Simulation summary

| Crystal | Space group | Case | Functional | Remark | Result |
|---|---|---|---|---|---|
| TiMoCAs | P63mc | - | GGA-PBEsol | without LO-TO splitting | maximum zone-center phonon frequency (no LO-TO splitting) 648 1/cm |
| RhNiCd2 | P4/mmm | - | HSE06 | - | mean atomic volume 15.6 A^3/atom |
| TiMoCN | I-4m2 | on the lattice of TiNbCN | BLYP | - | calculated Eg 0.00 eV |
| Ti3AlC | Pm-3m | - | r2SCAN-L | - | D(E) averaged from about 0.2 eV below to about 0.2 eV above EF 0.596 states/eV per atom |
| ScMo5 | C2/m | pressurized to 12 GPa | r2SCAN+D3(BJ) | - | D(E) averaged from about 0.2 eV below to about 0.2 eV above EF 0.608 states/eV per atom |
| CrSbF6 | R-3 | - | OFR2 | - | calculated Eg 2.16 eV |
| Cu2SiSe3 | Imm2 | pressurized to 2 GPa | optB86b-vdW | - | calculated Eg 0.00 eV |
| Cu2AgVTe4 | P-42m | - | SCAN | - | mean atomic volume 26.8 A^3/atom |